Calculated properties

* orthorhombic Hg3CdSSe3 [Amm2]: HSE ΔH_mix relative to Cd4SSe3 (Amm2) and Hg4SSe3 (Amm2) -3.871 meV atom⁻¹